DFT results

crystal & space group & method & result \\
\hline
WSb$_{2}$F & P$\bar{3}$ & r²SCAN+rVV10 & formation energy -0.7 eV/atom \\
Fe$_{2}$LaGe$_{2}$ & I4/mmm & r2SCAN meta-GGA & volume 18 Å³/atom \\
Ba2NiPdO5 & P21/c & r²SCAN+U & net magnetic moment 0.0 μB/atom \\
Ti2SiS5 & C2/m & r²SCAN+rVV10 & volume 19 Å³/atom \\